Calculated properties

rhombohedral Cu2SnCl6 [R3], (0001) in-plane biaxial strain of +3%, no out-of-plane cell relaxation | r²SCAN+D3(BJ) | average nearest-neighbor distance: 2.270 angstrom | minimum first-shell distance around Cl: 2.238 angstrom | first-shell Cl bond distance (max.): 2.247 angstrom
Mo3In [P4/mmm], on the lattice of Ta3In | r2SCAN | average nearest-neighbor distance: 2.758 angstrom | average distance from the Mo site to its first coordination shell: 2.936 angstrom